{"formula": "(101)-oriented α-cristobalite SiO₂ with 4.9 single surface silanol groups per square nanometer", "case": "etch step (*O)3Zr(OH) + HCl(g) → (*O)3ZrCl + H2O(g) (HCl replacing OH; Zr in place of the reacting Si atom), supercell cross-section 1.63 nm²", "xc": "RPBE//r2SCAN+rVV10", "remark": "r2SCAN+rVV10 missed its lab check on barriers; a higher saddle may lie on the way; the saddle covers only a later part of the step; the saddle may be that of another motion", "activation energy barrier with the start of the path taken as zero [eV]": 0.17, "transition-state energy relative to the separated reactants [eV]": -0.61, "overall reaction barrier, taken as the greatest climb from any state to a later one on the energy profile including desorption [eV]": 0.33}
{"formula": "N on O's site in amorphous InGaZnO4", "case": "at an O site originally bonded to Zn at 1.91 Å, In at 2.09 Å, In at 2.18 Å, In at 2.27 Å", "xc": "DD-PBE0", "remark": "a learned potential made the glass; not checked against measurements, and a related check on crystals missed; one site in one model", "O vacancy filling energy relative to ½N₂ (q = 0 empty, q = -1 filled, EF at the CBM, negative if exothermic) [eV]": -0.25, "O vacancy filling energy relative to ½N₂ (q = +2 empty, q = -1 filled, EF at the CBM, negative if exothermic) [eV]": -2.37}
{"formula": "3-atom Sn nanocluster on Ru(0001) with O occupying 25% of the hcp hollows in a (2×2) superstructure", "case": "most stable configuration found, no reaction with the surface", "xc": "PBEsol", "remark": "the same calculation in r2SCAN+rVV10 missed its lab check", "energy gain per atom on clustering of isolated adatoms (positive if clustering is favourable) [eV]": 0.13, "energy to remove one atom from the cluster as an isolated adatom [eV]": 0.40}